DFT results

Crystal; Symmetry; System; Method; Remark; Result
tetragonal SrPd2Au4; I4/mmm; -; hybrid DFT (HSE06); -; D(E) averaged from about 0.2 eV below to about 0.2 eV above EF 0.248 states/eV per atom
hexagonal HfZrN2(11-20); P6_3/mmc; 7.9 Å film; hybrid DFT (HSE06); -; D(E) averaged from about 0.2 eV below to about 0.2 eV above EF 0.247 states/eV per atom
Zr2Zn2GaAl; -; film, in (11-20) orientation,, about 8 Å thick, with Mg for the outermost Al; DFT (r2SCAN); -; D(E) averaged from about 0.2 eV below to about 0.2 eV above EF 0.590 states/eV per atom
tetragonal PtNi2Cu5(100); I4/mmm; 3.6 Å film; DFT (r2SCAN); -; "D(E) averaged from about 0.2 eV below to about 0.2 eV above EF 0.697 states/eV per atom; spin polarization near EF -55.64 %; maximum local spin moment 0.813 μ_B"
rhombohedral Ru4Ir; R-3m; -; BEEF-vdW; -; D(E) averaged from about 0.2 eV below to about 0.2 eV above EF 1.030 states/eV per atom
BaRh2In5; -; film, in (010) orientation,, about 8 Å thick (on the ordered crystal's own axes), with Zn for the outermost In; DFT (r2SCAN); -; D(E) averaged from about 0.2 eV below to about 0.2 eV above EF 0.576 states/eV per atom
tetragonal SrIr2In2(100); P4/nmm; 9.0 Å film; r2SCAN+rVV10; -; D(E) averaged from about 0.2 eV below to about 0.2 eV above EF 0.603 states/eV per atom
orthorhombic ZrCuGe(001); Pnma; 14.6 Å film; r2SCAN+SOC; -; D(E) averaged from about 0.2 eV below to about 0.2 eV above EF 0.559 states/eV per atom
orthorhombic Sc5BiSe4(001); Immm; 9.7 Å film; BEEF-vdW; -; D(E) averaged from about 0.2 eV below to about 0.2 eV above EF 0.799 states/eV per atom
Nb2PtAl3; P63/mmc; (10-10) surface, 4.5 Å film; BEEF-vdW; -; D(E) averaged from about 0.2 eV below to about 0.2 eV above EF 1.018 states/eV per atom
tetragonal Nb5Ru3(110); P4/mmm; 11.2 Å film; DFT-PBEsol; -; D(E) averaged from about 0.2 eV below to about 0.2 eV above EF 1.009 states/eV per atom
trigonal Sr2PtSn6(0001); P-3m1; 12.0 Å film; DFT (LDA); doubtful; D(E) averaged from about 0.2 eV below to about 0.2 eV above EF 0.573 states/eV per atom
orthorhombic Nb5Co(100); Cmmm; 9.1 Å film; DFT-PBEsol; -; D(E) averaged from about 0.2 eV below to about 0.2 eV above EF 1.205 states/eV per atom
monoclinic RhAg2F8(100); C2/m; 14.5 Å film; hybrid DFT (HSE06); doubtful: the cells may be in different spin or electronic states, so their differences needn't come from the stated change; "D(E) averaged from about 0.2 eV below to about 0.2 eV above EF 0.108 states/eV per atom; spin polarization near EF -70.13 %"
MgIn3Sn2; -; film, in (010) orientation,, about 14 Å thick (on the ordered crystal's own axes); DFT (r2SCAN); doubtful; D(E) averaged from about 0.2 eV below to about 0.2 eV above EF 0.488 states/eV per atom
orthorhombic MnAu5Cu6(001); Immm; 5.9 Å film; hybrid DFT (HSE06); -; "D(E) averaged from about 0.2 eV below to about 0.2 eV above EF 0.305 states/eV per atom; maximum local spin moment 4.411 μ_B"
Ag3Cu; -; film, in (0001) orientation,, about 9 Å thick, with Mg for the outermost Ag; hybrid DFT (HSE06); doubtful: the k-mesh, or the interpolation on it, may be too coarse; D(E) averaged from about 0.2 eV below to about 0.2 eV above EF 0.196 states/eV per atom
tetragonal Zr5Ru4Ni(110); P4/mmm; 6.8 Å film; DFT (LDA); -; D(E) averaged from about 0.2 eV below to about 0.2 eV above EF 0.778 states/eV per atom
ZrSnS2Te2; Pm; sheet, 2 layers; SOGGA; -; D(E) averaged from about 0.2 eV below to about 0.2 eV above EF 0.257 states/eV per atom
trigonal Sc2Hf3N4(10-10); P-3m1; 5.5 Å film; DFT (r2SCAN); -; D(E) averaged from about 0.2 eV below to about 0.2 eV above EF 0.583 states/eV per atom
Zr2PtGe; P21/m; (010) surface, 7.8 Å film; DFT (r2SCAN); -; D(E) averaged from about 0.2 eV below to about 0.2 eV above EF 0.669 states/eV per atom
cubic V4CuTe8(001); F-43m; 10.7 Å film; DFT (r2SCAN); -; "D(E) averaged from about 0.2 eV below to about 0.2 eV above EF 0.497 states/eV per atom; spin polarization near EF 21.11 %; maximum local spin moment 1.947 μ_B"
orthorhombic AuCu5(100); Cmmm; 9.2 Å film; WC; doubtful: the k-mesh, or the interpolation on it, may be too coarse; D(E) averaged from about 0.2 eV below to about 0.2 eV above EF 0.419 states/eV per atom
orthorhombic Pt4Pd5Zn(110); Pmmm; 9.0 Å film; hybrid DFT (HSE06); -; D(E) averaged from about 0.2 eV below to about 0.2 eV above EF 0.814 states/eV per atom
orthorhombic CuPS(010); Pnma; 8.8 Å film; DFT (r2SCAN); -; D(E) averaged from about 0.2 eV below to about 0.2 eV above EF 0.349 states/eV per atom
Mo2RuCu; P4mm; -; optB88-vdW; -; "D(E) averaged from about 0.2 eV below to about 0.2 eV above EF 1.048 states/eV per atom; average vF 2.584 10⁵ m/s"
cubic MgHfIr2(110); Fm-3m; 11.2 Å film; MS1; doubtful; D(E) averaged from about 0.2 eV below to about 0.2 eV above EF 0.514 states/eV per atom
cubic ScMnRh2(110); Fm-3m; 4.4 Å film; DFT (r2SCAN); -; "D(E) averaged from about 0.2 eV below to about 0.2 eV above EF 0.725 states/eV per atom; maximum local spin moment 4.118 μ_B"
HfAuN; Pmmn; (100) surface, 9.2 Å film; hybrid DFT (HSE06); -; D(E) averaged from about 0.2 eV below to about 0.2 eV above EF 0.170 states/eV per atom
orthorhombic Y2Al(010); Pnma; 10.1 Å film; hybrid DFT (HSE06); -; D(E) averaged from about 0.2 eV below to about 0.2 eV above EF 0.650 states/eV per atom
tetragonal Mg5Cu4Zn(101); P4/mmm; 9.2 Å film; DFT (r2SCAN); -; D(E) averaged from about 0.2 eV below to about 0.2 eV above EF 0.342 states/eV per atom
hexagonal Mg3Y3PtSi2(10-10); P-62m; 6.2 Å film; DFT (r2SCAN); -; D(E) averaged from about 0.2 eV below to about 0.2 eV above EF 0.402 states/eV per atom